DFT results

cubic Sr6SnPbO2 [Fm-3m] was studied in DFT-r2SCAN (remark: doubtful: it includes the strain energy of another functional's geometry), where its energy of mixing from Sr3PbO and Sr3SnO in the Pm-3m structure equals 0.172 meV/atom.